1. the gas-phase reaction Zr(NEt2)4 → Zr(NEt2)3 + NEt2: a collision-limit estimate on ωB97M(2)//PBE0-D3(BJ) (remark: not checked against measurements) upper-bound log10 k(p→∞) at 200 °C, with k in s⁻¹ -20.4, upper-bound log10 k(p→∞) at 300 °C, with k in s⁻¹ -13.2, upper-bound log10 k(p→∞) at 400 °C, with k in s⁻¹ -8.2
2. the gas-phase reaction SnCl2(OH)2 → SnCl(OH)2 + Cl: a collision-limit estimate on ωB97M(2)//PBE0-D3(BJ) (remark: not checked against measurements) upper-bound log10 k(p→∞) at 200 °C, with k in s⁻¹ -23.0, upper-bound log10 k(p→∞) at 300 °C, with k in s⁻¹ -16.1, upper-bound log10 k(p→∞) at 400 °C, with k in s⁻¹ -11.2
3. gas-phase reaction [InCl2(NEt2)]2 → 2 InCl2(NEt2): a collision-limit estimate on ωB97M(2)//PBE0-D3(BJ) (remark: not checked against measurements) upper-bound log10 k(p→∞) at 200 °C, with k in s⁻¹ -6.7, upper-bound log10 k(p→∞) at 300 °C, with k in s⁻¹ -1.8, upper-bound log10 k(p→∞) at 400 °C, with k in s⁻¹ 1.7
4. gas-phase reaction RhCl(PF3)2 → Rh(PF3)2 + Cl: a collision-limit estimate on ωB97M-V//PBE0-D3(BJ) (remark: not checked against measurements) upper-bound log10 k(p→∞) at 200 °C, with k in s⁻¹ -21.9, upper-bound log10 k(p→∞) at 300 °C, with k in s⁻¹ -15.0, upper-bound log10 k(p→∞) at 400 °C, with k in s⁻¹ -10.2
5. gas-phase reaction Mo(EtCp)(CO)2(NO) → Mo(EtCp)(CO)(NO) + CO: a collision-limit estimate on PBE0-D3(BJ) (remark: not checked against measurements) upper-bound log10 k(p→∞) at 200 °C, with k in s⁻¹ -7.1, upper-bound log10 k(p→∞) at 300 °C, with k in s⁻¹ -2.7, upper-bound log10 k(p→∞) at 400 °C, with k in s⁻¹ 0.3
6. the gas-phase reaction GaMe2(OPh) → GaMe2 + OPh: a collision-limit estimate on ωB97M(2)//PBE0-D3(BJ) (remark: not checked against measurements) upper-bound log10 k(p→∞) at 200 °C, with k in s⁻¹ -19.6, upper-bound log10 k(p→∞) at 300 °C, with k in s⁻¹ -12.8, upper-bound log10 k(p→∞) at 400 °C, with k in s⁻¹ -8.0
7. gas-phase reaction BH2Et → BH2 + Et: a collision-limit estimate on r²SCAN-D4//PBE0-D3(BJ) (remark: not checked against measurements) upper-bound log10 k(p→∞) at 200 °C, with k in s⁻¹ -24.9, upper-bound log10 k(p→∞) at 300 °C, with k in s⁻¹ -17.3, upper-bound log10 k(p→∞) at 400 °C, with k in s⁻¹ -11.9
8. the gas-phase reaction MoFCl4 → MoCl4 + F: a collision-limit estimate on CCSD(T)//PBE0-D3(BJ) (remark: not checked against measurements) upper-bound log10 k(p→∞) at 200 °C, with k in s⁻¹ -18.0, upper-bound log10 k(p→∞) at 300 °C, with k in s⁻¹ -12.0, upper-bound log10 k(p→∞) at 400 °C, with k in s⁻¹ -7.8
9. gas-phase reaction LaCp3(C2H4) → LaCp3 + C2H4: a collision-limit estimate on r²SCAN-D4//PBE0-D3(BJ) (remark: not checked against measurements) upper-bound log10 k(p→∞) at 200 °C, with k in s⁻¹ 12.9
10. gas-phase reaction TaCl(OiPr)4 → Ta(OiPr)4 + Cl: a collision-limit estimate on r²SCAN-D4//PBE0-D3(BJ) (remark: not checked against measurements) upper-bound log10 k(p→∞) at 200 °C, with k in s⁻¹ -33.9, upper-bound log10 k(p→∞) at 300 °C, with k in s⁻¹ -25.0, upper-bound log10 k(p→∞) at 400 °C, with k in s⁻¹ -18.8
11. gas-phase reaction Zr(NMe2)3(OtBu) → Zr(NMe2)2(OtBu) + NMe2: a collision-limit estimate on PBE0-D3(BJ) (remark: not checked against measurements) upper-bound log10 k(p→∞) at 200 °C, with k in s⁻¹ -18.6, upper-bound log10 k(p→∞) at 300 °C, with k in s⁻¹ -11.9, upper-bound log10 k(p→∞) at 400 °C, with k in s⁻¹ -7.1
12. the gas-phase reaction ReO3(OiPr) → ReO3 + OiPr: a collision-limit estimate on CCSD(T)//PBE0-D3(BJ) (remark: not checked against measurements) upper-bound log10 k(p→∞) at 200 °C, with k in s⁻¹ -26.7, upper-bound log10 k(p→∞) at 300 °C, with k in s⁻¹ -18.6, upper-bound log10 k(p→∞) at 400 °C, with k in s⁻¹ -12.9
13. gas-phase reaction In(OiPr) → In + OiPr: a collision-limit estimate on PBE0-D3(BJ) (remark: not checked against measurements; spin-orbit coupling is treated only roughly) upper-bound log10 k(p→∞) at 200 °C, with k in s⁻¹ -19.8, upper-bound log10 k(p→∞) at 300 °C, with k in s⁻¹ -13.6, upper-bound log10 k(p→∞) at 400 °C, with k in s⁻¹ -9.1
14. gas-phase reaction Hf(OMe)3(OEt) → Hf(OMe)3 + OEt: a collision-limit estimate on ωB97M-V//PBE0-D3(BJ) (remark: not checked against measurements) upper-bound log10 k(p→∞) at 200 °C, with k in s⁻¹ -32.3, upper-bound log10 k(p→∞) at 300 °C, with k in s⁻¹ -22.9, upper-bound log10 k(p→∞) at 400 °C, with k in s⁻¹ -16.3
15. gas-phase reaction Cu(acac)(NMe3) → Cu(acac) + NMe3, acac: acetylacetonato: a collision-limit estimate on PBE0-D3(BJ) (remark: not checked against measurements) upper-bound log10 k(p→∞) at 200 °C, with k in s⁻¹ 5.1, upper-bound log10 k(p→∞) at 300 °C, with k in s⁻¹ 7.4, upper-bound log10 k(p→∞) at 400 °C, with k in s⁻¹ 9.1
16. gas-phase reaction NbCl4(NEtMe) → NbCl4 + NEtMe: a collision-limit estimate on ωB97M-V//PBE0-D3(BJ) (remark: not checked against measurements; unsure, as CCSD(T) disagrees) upper-bound log10 k(p→∞) at 200 °C, with k in s⁻¹ -5.7, upper-bound log10 k(p→∞) at 300 °C, with k in s⁻¹ -1.3, upper-bound log10 k(p→∞) at 400 °C, with k in s⁻¹ 1.8
17. gas-phase reaction In(NMe2)(OiPr)2 → In(OiPr)2 + NMe2: a collision-limit estimate on ωB97M(2)//PBE0-D3(BJ) (remark: not checked against measurements) upper-bound log10 k(p→∞) at 200 °C, with k in s⁻¹ -6.5, upper-bound log10 k(p→∞) at 300 °C, with k in s⁻¹ -2.0, upper-bound log10 k(p→∞) at 400 °C, with k in s⁻¹ 1.2
18. gas-phase reaction SeCl(OEt) → SeCl + OEt: a collision-limit estimate on PBE0-D3(BJ) (remark: not checked against measurements) upper-bound log10 k(p→∞) at 200 °C, with k in s⁻¹ -5.4, upper-bound log10 k(p→∞) at 300 °C, with k in s⁻¹ -1.2, upper-bound log10 k(p→∞) at 400 °C, with k in s⁻¹ 1.7
19. gas-phase reaction SnH2Cl2 → SnHCl2 + H: a collision-limit estimate on CCSD(T)//PBE0-D3(BJ) (remark: not checked against measurements) upper-bound log10 k(p→∞) at 200 °C, with k in s⁻¹ -16.6, upper-bound log10 k(p→∞) at 300 °C, with k in s⁻¹ -10.7, upper-bound log10 k(p→∞) at 400 °C, with k in s⁻¹ -6.6
20. the gas-phase reaction TaI5 → TaI4 + I: a collision-limit estimate on CCSD(T)//PBE0-D3(BJ) (remark: not checked against measurements) upper-bound log10 k(p→∞) at 200 °C, with k in s⁻¹ -2.9, upper-bound log10 k(p→∞) at 300 °C, with k in s⁻¹ 0.6, upper-bound log10 k(p→∞) at 400 °C, with k in s⁻¹ 3.0
21. gas-phase reaction Mg(nPr)Cl → MgCl + nPr: a collision-limit estimate on PBE0-D3(BJ) (remark: not checked against measurements) upper-bound log10 k(p→∞) at 200 °C, with k in s⁻¹ -6.9, upper-bound log10 k(p→∞) at 300 °C, with k in s⁻¹ -2.5, upper-bound log10 k(p→∞) at 400 °C, with k in s⁻¹ 0.5
22. gas-phase reaction HfCl3(OMe) → HfCl2(OMe) + Cl: a collision-limit estimate on ωB97M-V//PBE0-D3(BJ) (remark: not checked against measurements) upper-bound log10 k(p→∞) at 200 °C, with k in s⁻¹ -38.4, upper-bound log10 k(p→∞) at 300 °C, with k in s⁻¹ -28.6, upper-bound log10 k(p→∞) at 400 °C, with k in s⁻¹ -21.7
23. the gas-phase reaction Sn(NMe2) → Sn + NMe2: a collision-limit estimate on ωB97M-V//PBE0-D3(BJ) (remark: not checked against measurements; spin-orbit coupling is treated only roughly) upper-bound log10 k(p→∞) at 200 °C, with k in s⁻¹ -8.9, upper-bound log10 k(p→∞) at 300 °C, with k in s⁻¹ -4.6, upper-bound log10 k(p→∞) at 400 °C, with k in s⁻¹ -1.5
24. gas-phase reaction Hf(NHtBu)4 → Hf(NHtBu)3 + NHtBu: a collision-limit estimate on ωB97M-V//PBE0-D3(BJ) (remark: not checked against measurements) upper-bound log10 k(p→∞) at 200 °C, with k in s⁻¹ -26.2, upper-bound log10 k(p→∞) at 300 °C, with k in s⁻¹ -18.0, upper-bound log10 k(p→∞) at 400 °C, with k in s⁻¹ -12.2
25. gas-phase reaction Ag(dmap) → Ag + dmap, dmap: 1-dimethylamino-2-propoxo: a collision-limit estimate on ωB97M-V//PBE0-D3(BJ) (remark: not checked against measurements) upper-bound log10 k(p→∞) at 200 °C, with k in s⁻¹ -7.9, upper-bound log10 k(p→∞) at 300 °C, with k in s⁻¹ -3.6, upper-bound log10 k(p→∞) at 400 °C, with k in s⁻¹ -0.6
26. gas-phase reaction Ni(CO)3(py) → Ni(CO)2(py) + CO, py: pyridine: a collision-limit estimate on CCSD(T)//PBE0-D3(BJ) (remark: not checked against measurements) upper-bound log10 k(p→∞) at 200 °C, with k in s⁻¹ 3.8, upper-bound log10 k(p→∞) at 300 °C, with k in s⁻¹ 6.1, upper-bound log10 k(p→∞) at 400 °C, with k in s⁻¹ 7.7
27. the gas-phase reaction SeMe(OiPr) → SeMe + OiPr: a collision-limit estimate on PBE0-D3(BJ) (remark: not checked against measurements) upper-bound log10 k(p→∞) at 200 °C, with k in s⁻¹ -5.2, upper-bound log10 k(p→∞) at 300 °C, with k in s⁻¹ -1.1, upper-bound log10 k(p→∞) at 400 °C, with k in s⁻¹ 1.9
28. the gas-phase reaction VF → V + F: a collision-limit estimate on r²SCAN-D4//PBE0-D3(BJ) (remark: not checked against measurements; a ground state's spin is unsure) upper-bound log10 k(p→∞) at 200 °C, with k in s⁻¹ -51.5, upper-bound log10 k(p→∞) at 300 °C, with k in s⁻¹ -39.9, upper-bound log10 k(p→∞) at 400 °C, with k in s⁻¹ -31.7
29. gas-phase reaction CuCl(NMe3) → CuCl + NMe3: a collision-limit estimate on r²SCAN-D4//PBE0-D3(BJ) (remark: not checked against measurements) upper-bound log10 k(p→∞) at 200 °C, with k in s⁻¹ -4.1, upper-bound log10 k(p→∞) at 300 °C, with k in s⁻¹ -0.2, upper-bound log10 k(p→∞) at 400 °C, with k in s⁻¹ 2.4
30. the gas-phase reaction BH3(py) → BH3 + pyridine, py: pyridine: a collision-limit estimate on ωB97M-V//PBE0-D3(BJ) (remark: not checked against measurements) upper-bound log10 k(p→∞) at 200 °C, with k in s⁻¹ 2.3, upper-bound log10 k(p→∞) at 300 °C, with k in s⁻¹ 5.0, upper-bound log10 k(p→∞) at 400 °C, with k in s⁻¹ 6.8
31. gas-phase reaction WCl4(OiPr)2 → WCl4(OiPr) + OiPr: a collision-limit estimate on CCSD(T)//PBE0-D3(BJ) (remark: not checked against measurements) upper-bound log10 k(p→∞) at 200 °C, with k in s⁻¹ -12.4, upper-bound log10 k(p→∞) at 300 °C, with k in s⁻¹ -6.5, upper-bound log10 k(p→∞) at 400 °C, with k in s⁻¹ -2.4
32. gas-phase reaction GeMe3(NHtBu) → GeMe3 + NHtBu: a collision-limit estimate on CCSD(T)//PBE0-D3(BJ) (remark: not checked against measurements) upper-bound log10 k(p→∞) at 200 °C, with k in s⁻¹ -18.7, upper-bound log10 k(p→∞) at 300 °C, with k in s⁻¹ -11.9, upper-bound log10 k(p→∞) at 400 °C, with k in s⁻¹ -7.2